Simulation summary

Within r2SCAN, tetragonal P2Ru2Y [No. 139] is found to have an enthalpy of formation of -1.1 eV/atom.
rhombohedral AsBi3Se3Te3 [No. 160] was studied in optPBE-vdW, where its enthalpy of formation equals -0.3 eV/atom.